Computed values

Q: What does HSE give for Cs4Cd2Se3S [Cm, #8]?
A: The S–neighbour distance averaged over the 2 closest atoms is 2.582 angstrom and the Se–neighbour distance averaged over the 2 closest atoms is 2.700 angstrom.

Task: estimate the r²SCAN result for Ga3AlSeS5 [Cm, #8].
Answer: S–neighbour distance averaged over the 2 closest atoms 2.290 angstrom

Task: estimate the r²SCAN result for Ba2ScAsS3O3 [Fmm2].
Answer: S–neighbour distance averaged over the 2 closest atoms 2.557 angstrom

Task: estimate the r²SCAN+rVV10 result for W2SnSeS4Te [Cm, #8].
Answer: S–neighbour distance averaged over the 2 closest atoms 2.458 angstrom and Se–neighbour distance averaged over the 2 closest atoms 2.526 angstrom

Task: estimate the r²SCAN result for ordered SiSe1.5S0.5 [C2, #5].
Answer: S–neighbour distance averaged over the 2 closest atoms 2.147 angstrom and Se–neighbour distance averaged over the 2 closest atoms 2.285 angstrom

Task: estimate the r²SCAN result for AgBS2 [C2/c, #15].
Answer: S–neighbour distance averaged over the 2 closest atoms 1.926 angstrom

Q: What does HSE give for Mg2Au4Se3S5 [P1]?
A: The S–neighbour distance averaged over the 2 closest atoms is 2.367 angstrom.

Task: estimate the r²SCAN result for W3S8O [Cmmm, #65].
Answer: S–neighbour distance averaged over the 2 closest atoms 2.312 angstrom

Q: What does r²SCAN give for Rb2PdSeS [C2/m, #12]?
A: The S–neighbour distance averaged over the 2 closest atoms is 2.401 angstrom and the Se–neighbour distance averaged over the 2 closest atoms is 2.495 angstrom.

Task: estimate the HSE result for Ba2Mg4Se5S [C2, #5].
Answer: S–neighbour distance averaged over the 2 closest atoms 2.520 angstrom and Se–neighbour distance averaged over the 2 closest atoms 2.608 angstrom

Task: estimate the r²SCAN result for Li2Ba2ZrSe4S [Cm, #8].
Answer: S–neighbour distance averaged over the 2 closest atoms 2.588 angstrom and Se–neighbour distance averaged over the 2 closest atoms 2.548 angstrom

Q: What does r²SCAN give for SrLaAgS3 [C2/m, #12]?
A: The S–neighbour distance averaged over the 2 closest atoms is 2.772 angstrom.

Task: estimate the r²SCAN result for Rb2Au2SeS [Amm2, #38] (remark: doubtful: two programs disagree under PBEsol).
Answer: S–neighbour distance averaged over the 2 closest atoms 2.319 angstrom

Task: estimate the HSE result for Ga2AlAsS3 [Cm, #8].
Answer: S–neighbour distance averaged over the 2 closest atoms 2.284 angstrom

Q: What does GGA-PBEsol give for Pb3Zn2S2Te3 [Cm, #8]?
A: The S–neighbour distance averaged over the 2 closest atoms is 2.326 angstrom.

Task: estimate the r²SCAN+D3(BJ) result for Sb4O4SeS [Pm, #6].
Answer: S–neighbour distance averaged over the 2 closest atoms 2.445 angstrom and Se–neighbour distance averaged over the 2 closest atoms 2.553 angstrom

Task: estimate the r²SCAN result for BaGa2SeSTe2 [Ama2, #40] (remark: doubtful: two programs disagree under PBEsol).
Answer: S–neighbour distance averaged over the 2 closest atoms 2.308 angstrom

Q: What does r²SCAN+D3(BJ) give for InSeS2 [P1, #1]?
A: The S–neighbour distance averaged over the 2 closest atoms is 2.397 angstrom.